First-principles data

| crystal | space group | method | field gradient Vzz (Co) [×10²¹ V/m²] | field gradient's asymmetry (Co) | quadrupole coupling size (Co) [MHz] | highest NQR line (Co) [MHz] |
|---|---|---|---|---|---|---|
| lanthanum cobalt ruthenium silicide La4CoRu3Si4 | P-4m2 | DFT-r2SCAN | -6.62 | 0.00 | 67.2 | 14.4 |